Calculated properties

Crystal  System  Theory  Remark  Result
isolated neutral B–Mg diatomic system  lowest state found, E(AB) − E(A) − E(B)  scalar-relativistic CCSD(T)  not checked against measurements  interaction energy (0.3 Å apart) 692.7 eV; interaction energy (0.35 Å apart) 497.9 eV; interaction energy (0.4 Å apart) 361.5 eV; interaction energy (0.45 Å apart) 265.3 eV; interaction energy (0.5 Å apart) 197.3 eV; interaction energy (0.6 Å apart) 114.0 eV
isolated neutral Li–Sb diatomic system  lowest state found, E(AB) − E(A) − E(B)  scalar-relativistic CCSD(T)  not checked against measurements  interaction energy (0.8 Å apart) 83.47 eV; interaction energy (0.9 Å apart) 53.02 eV; interaction energy (1 Å apart) 34.61 eV; interaction energy (1.1 Å apart) 23.26 eV; interaction energy (1.2 Å apart) 16.05 eV; interaction energy (1.3 Å apart) 11.30 eV
isolated neutral Nb–Ba diatomic system  lowest state found, E(AB) − E(A) − E(B)  scalar-relativistic PBE0  not checked against measurements  interaction energy (0.8 Å apart) 643.5 eV; interaction energy (0.9 Å apart) 411.7 eV; interaction energy (1 Å apart) 271.7 eV; interaction energy (1.1 Å apart) 181.1 eV; interaction energy (1.2 Å apart) 121.2 eV; interaction energy (1.3 Å apart) 81.28 eV
isolated neutral Be–Ag diatomic system  lowest state found, E(AB) − E(A) − E(B)  scalar-relativistic ωB97M-V  not checked against measurements  interaction energy (0.9 Å apart) 54.11 eV; interaction energy (1 Å apart) 33.23 eV; interaction energy (1.1 Å apart) 20.76 eV; interaction energy (1.2 Å apart) 13.10 eV; interaction energy (1.3 Å apart) 8.233 eV; interaction energy (1.4 Å apart) 5.051 eV
isolated neutral Ir–Tl diatomic system  lowest state found, E(AB) − E(A) − E(B)  scalar-relativistic CCSD(T)  not checked against measurements; lacks spin-orbit coupling, which matters here  interaction energy (1.2 Å apart) 150.8 eV; interaction energy (1.3 Å apart) 97.78 eV; interaction energy (1.4 Å apart) 63.20 eV; interaction energy (1.5 Å apart) 40.53 eV; interaction energy (1.6 Å apart) 25.62 eV; interaction energy (2 Å apart) 1.999 eV
isolated neutral Ag–Ta diatomic system  lowest state found, E(AB) − E(A) − E(B)  scalar-relativistic LDA  not checked against measurements  interaction energy (0.4 Å apart) 7689.3 eV; interaction energy (0.45 Å apart) 5311.6 eV; interaction energy (0.5 Å apart) 3743.8 eV; interaction energy (0.6 Å apart) 2008.6 eV; interaction energy (0.7 Å apart) 1144.5 eV; interaction energy (0.8 Å apart) 665.1 eV
an isolated pair of neutral Zn and Pt atoms  lowest electronic state found, relative to the separate atoms  scalar-relativistic PBE0  not checked against measurements; lacks spin-orbit coupling, which matters here  interaction energy (1.6 Å apart) 9.278 eV; interaction energy (1.8 Å apart) 2.042 eV; interaction energy (2 Å apart) -0.641 eV; interaction energy (2.2 Å apart) -1.378 eV
isolated neutral H–Sb diatomic system  lowest state found, E(AB) − E(A) − E(B)  scalar-relativistic MP2  not checked against measurements  interaction energy (1.2 Å apart) 1.689 eV; interaction energy (1.3 Å apart) -0.163 eV; interaction energy (1.4 Å apart) -1.283 eV
isolated neutral F–Ga diatomic system  lowest state found, E(AB) − E(A) − E(B)  scalar-relativistic ωB97M-V  not checked against measurements  interaction energy (0.45 Å apart) 750.2 eV; interaction energy (0.5 Å apart) 545.7 eV; interaction energy (0.6 Å apart) 307.2 eV; interaction energy (0.7 Å apart) 183.3 eV; interaction energy (0.8 Å apart) 112.0 eV; interaction energy (0.9 Å apart) 64.99 eV
isolated neutral He–Hf diatomic system  lowest state found, E(AB) − E(A) − E(B)  scalar-relativistic r²SCAN  not checked against measurements; lacks spin-orbit coupling, which matters here  interaction energy (3.25 Å apart) 0.077 eV
an isolated pair of neutral Sc and Os atoms  lowest electronic state found, relative to the separate atoms  scalar-relativistic LDA  not checked against measurements  interaction energy (0.7 Å apart) 647.0 eV; interaction energy (0.8 Å apart) 370.3 eV; interaction energy (0.9 Å apart) 214.9 eV
isolated neutral C–Te diatomic system  lowest state found, E(AB) − E(A) − E(B)  scalar-relativistic r²SCAN  not checked against measurements  interaction energy (0.15 Å apart) 10229.8 eV; interaction energy (0.2 Å apart) 5964.3 eV; interaction energy (0.25 Å apart) 3711.5 eV; interaction energy (0.3 Å apart) 2440.2 eV; interaction energy (0.35 Å apart) 1692.3 eV; interaction energy (0.4 Å apart) 1225.5 eV
an isolated pair of neutral O and Lu atoms  lowest electronic state found, relative to the separate atoms  scalar-relativistic ωB97M-V  not checked against measurements  interaction energy (0.5 Å apart) 833.2 eV; interaction energy (0.6 Å apart) 454.8 eV; interaction energy (0.7 Å apart) 251.4 eV; interaction energy (0.8 Å apart) 140.0 eV; interaction energy (0.9 Å apart) 78.06 eV; interaction energy (1 Å apart) 43.40 eV
isolated neutral O–Sb diatomic system  lowest state found, E(AB) − E(A) − E(B)  scalar-relativistic Hartree-Fock  not checked against measurements  interaction energy (0.2 Å apart) 7614.0 eV; interaction energy (0.25 Å apart) 4699.9 eV; interaction energy (0.3 Å apart) 3089.2 eV; interaction energy (0.35 Å apart) 2149.3 eV; interaction energy (0.4 Å apart) 1553.2 eV; interaction energy (0.45 Å apart) 1138.3 eV
an isolated pair of neutral Cu and Sr atoms  lowest electronic state found, relative to the separate atoms  scalar-relativistic Hartree-Fock  not checked against measurements  interaction energy (2 Å apart) 3.303 eV; interaction energy (2.2 Å apart) 1.827 eV; interaction energy (2.4 Å apart) 0.923 eV
an isolated pair of neutral Br and Hg atoms  lowest electronic state found, relative to the separate atoms  scalar-relativistic Hartree-Fock  not checked against measurements  interaction energy (1.4 Å apart) 42.21 eV; interaction energy (1.5 Å apart) 27.72 eV; interaction energy (1.6 Å apart) 18.04 eV; interaction energy (1.8 Å apart) 7.169 eV; interaction energy (2 Å apart) 2.319 eV; interaction energy (2.2 Å apart) 0.289 eV
isolated neutral Ne–Ta diatomic system  lowest state found, E(AB) − E(A) − E(B)  scalar-relativistic Hartree-Fock  not checked against measurements; lacks spin-orbit coupling, which matters here  interaction energy (2.4 Å apart) 0.564 eV; interaction energy (2.6 Å apart) 0.382 eV; interaction energy (2.8 Å apart) 0.260 eV; interaction energy (3 Å apart) 0.176 eV
an isolated pair of neutral Mn and Bi atoms  lowest electronic state found, relative to the separate atoms  scalar-relativistic LDA  not checked against measurements  interaction energy (0.8 Å apart) 479.0 eV; interaction energy (0.9 Å apart) 299.6 eV
an isolated pair of neutral Na and Ga atoms  lowest electronic state found, relative to the separate atoms  scalar-relativistic PBE0  not checked against measurements  interaction energy (0.45 Å apart) 926.0 eV; interaction energy (0.5 Å apart) 681.6 eV; interaction energy (0.6 Å apart) 395.1 eV; interaction energy (0.7 Å apart) 243.0 eV; interaction energy (0.8 Å apart) 147.0 eV; interaction energy (0.9 Å apart) 88.77 eV
an isolated pair of neutral Cr atoms  lowest electronic state found, relative to the separate atoms  scalar-relativistic LDA  not checked against measurements  interaction energy (0.2 Å apart) 10692.9 eV; interaction energy (0.25 Å apart) 6549.4 eV; interaction energy (0.3 Å apart) 4185.2 eV; interaction energy (0.35 Å apart) 2803.1 eV; interaction energy (0.4 Å apart) 1966.1 eV; interaction energy (0.45 Å apart) 1431.8 eV
isolated neutral B–Fe diatomic system  lowest state found, E(AB) − E(A) − E(B)  scalar-relativistic LDA  not checked against measurements  interaction energy (0.35 Å apart) 752.2 eV; interaction energy (0.4 Å apart) 535.1 eV; interaction energy (0.45 Å apart) 390.8 eV; interaction energy (0.5 Å apart) 287.9 eV; interaction energy (0.6 Å apart) 154.8 eV; interaction energy (0.7 Å apart) 82.78 eV
isolated neutral Nb–Ir diatomic system  lowest state found, E(AB) − E(A) − E(B)  scalar-relativistic ωB97M-V  not checked against measurements; lacks spin-orbit coupling, which matters here  interaction energy (1.1 Å apart) 137.8 eV; interaction energy (1.2 Å apart) 82.33 eV; interaction energy (1.3 Å apart) 47.97 eV; interaction energy (1.4 Å apart) 26.47 eV; interaction energy (1.5 Å apart) 13.27 eV; interaction energy (1.6 Å apart) 5.273 eV
isolated neutral Xe–W diatomic system  lowest state found, E(AB) − E(A) − E(B)  scalar-relativistic Hartree-Fock  not checked against measurements  interaction energy (0.4 Å apart) 8543.8 eV; interaction energy (0.45 Å apart) 5918.7 eV; interaction energy (0.5 Å apart) 4241.4 eV; interaction energy (0.6 Å apart) 2342.8 eV; interaction energy (0.7 Å apart) 1354.5 eV; interaction energy (0.8 Å apart) 810.9 eV
isolated neutral Si–Mn diatomic system  lowest state found, E(AB) − E(A) − E(B)  scalar-relativistic ωB97M-V  not checked against measurements  interaction energy (0.45 Å apart) 977.6 eV; interaction energy (0.5 Å apart) 724.6 eV; interaction energy (0.6 Å apart) 425.7 eV; interaction energy (0.7 Å apart) 265.6 eV; interaction energy (0.8 Å apart) 163.8 eV; interaction energy (0.9 Å apart) 99.17 eV
isolated neutral Sn–Hg diatomic system  lowest state found, E(AB) − E(A) − E(B)  scalar-relativistic Hartree-Fock  not checked against measurements  interaction energy (0.4 Å apart) 8690.0 eV; interaction energy (0.45 Å apart) 6072.7 eV; interaction energy (0.5 Å apart) 4396.9 eV; interaction energy (0.6 Å apart) 2475.3 eV; interaction energy (0.7 Å apart) 1438.3 eV; interaction energy (0.8 Å apart) 859.2 eV
isolated neutral Ga–Sn diatomic system  lowest state found, E(AB) − E(A) − E(B)  scalar-relativistic r²SCAN  not checked against measurements  interaction energy (2.2 Å apart) -1.343 eV; interaction energy (2.4 Å apart) -2.096 eV
an isolated pair of neutral He and Ru atoms  lowest electronic state found, relative to the separate atoms  scalar-relativistic MP2  not checked against measurements  interaction energy (0.35 Å apart) 553.9 eV; interaction energy (0.4 Å apart) 393.7 eV; interaction energy (0.45 Å apart) 283.3 eV; interaction energy (0.5 Å apart) 206.7 eV; interaction energy (0.6 Å apart) 114.8 eV; interaction energy (0.7 Å apart) 66.95 eV
isolated neutral B–V diatomic system  lowest state found, E(AB) − E(A) − E(B)  scalar-relativistic MP2  not checked against measurements  interaction energy (0.8 Å apart) 53.29 eV; interaction energy (1 Å apart) 16.82 eV; interaction energy (1.1 Å apart) 9.047 eV; interaction energy (1.2 Å apart) 4.405 eV; interaction energy (1.3 Å apart) 1.307 eV; interaction energy (1.4 Å apart) -0.586 eV
an isolated pair of neutral Zn and Pb atoms  lowest electronic state found, relative to the separate atoms  scalar-relativistic Hartree-Fock  not checked against measurements  interaction energy (0.35 Å apart) 8572.7 eV; interaction energy (0.4 Å apart) 5896.3 eV; interaction energy (0.45 Å apart) 4176.4 eV; interaction energy (0.5 Å apart) 2995.8 eV; interaction energy (0.6 Å apart) 1578.9 eV; interaction energy (0.7 Å apart) 888.8 eV
isolated neutral Be–Hf diatomic system  lowest state found, E(AB) − E(A) − E(B)  scalar-relativistic r²SCAN  not checked against measurements; lacks spin-orbit coupling, which matters here  interaction energy (1.3 Å apart) 9.640 eV; interaction energy (1.4 Å apart) 6.511 eV; interaction energy (1.5 Å apart) 4.451 eV; interaction energy (1.6 Å apart) 3.040 eV; interaction energy (1.8 Å apart) 1.354 eV; interaction energy (2 Å apart) -0.210 eV
isolated neutral N–K diatomic system  lowest state found, E(AB) − E(A) − E(B)  scalar-relativistic r²SCAN  not checked against measurements  interaction energy (0.1 Å apart) 9891.1 eV; interaction energy (0.125 Å apart) 6954.0 eV; interaction energy (0.15 Å apart) 5142.7 eV; interaction energy (0.2 Å apart) 3063.1 eV; interaction energy (0.25 Å apart) 1940.3 eV; interaction energy (0.3 Å apart) 1287.8 eV
isolated neutral Hg–Bi diatomic system  lowest state found, E(AB) − E(A) − E(B)  scalar-relativistic r²SCAN  not checked against measurements; lacks spin-orbit coupling, which matters here  interaction energy (2 Å apart) 6.092 eV; interaction energy (2.2 Å apart) 2.577 eV; interaction energy (2.4 Å apart) 1.101 eV; interaction energy (2.6 Å apart) 0.309 eV; interaction energy (2.8 Å apart) -0.014 eV; interaction energy (3 Å apart) -0.125 eV